When Al5As3PSb(010) surface in Cm, monoclinic (8.1 Å film) is calculated with DFT (PBEsol), the surface energy γ is 0.77 J/m².

When the (100) surface of Ga3PSb2 in I-4m2 (8.5 Å film) is calculated with PBEsol+D3 (remark: doubtful: it includes the strain energy of another functional's geometry), the surface energy γ is 0.73 J/m².